With r2SCAN on HSE06 geometries, we obtain for the O_C–v_Si complex in 4H-silicon carbide in P6_3mc (4H host, C-sublattice h site and Si-sublattice k site, +1 charge state, spin-3/2, near-Cs symmetry) (remark: a state with opposed spins is lower; not HSE06's ground state) a total carbon spin population of 2.83 electrons, a total oxygen spin population of 0.02 electrons and a total silicon spin population of 0.15 electrons.